Simulation summary

At the PET-OMAD-S (machine-learned potential) level, AgCuHgSnTe4 in I-4 shows a bulk elastic modulus of 45 GPa.
At the HSE level, GaMnLa in P4/nmm, tetragonal (remark: not the ground state; doubtful) shows a bulk elastic modulus of 55 GPa.
At the B3LYP level, InCaO$_{6}$I in P312, trigonal shows a bulk elastic modulus of 91 GPa.
At the GGA-PBEsol level, Ag$_{2}$AuPd$_{5}$ in P2/m, monoclinic shows a bulk elastic modulus of 177 GPa.
At the MACE-MPA-0 (machine-learned potential) level, CdPb$_{3}$Se$_{3}$Te in R3m, rhombohedral shows a bulk elastic modulus of 45 GPa.
According to DFT-LDA, Pt$_{4}$ScY$_{3}$Sb$_{4}$ in P$\bar{4}$3m, cubic has a bulk elastic modulus of 121 GPa.
According to PET-MAD-S 1.6 (machine-learned potential), Fr2AgSbBr2Cl4 in I4/mmm has a bulk elastic modulus of 29 GPa.
At the PET-OMAD-S+D3(BJ) (machine-learned potential) level, Al$_{4}$Se$_{3}$SCl$_{4}$ in P3m1, trigonal shows a bulk elastic modulus of 27 GPa.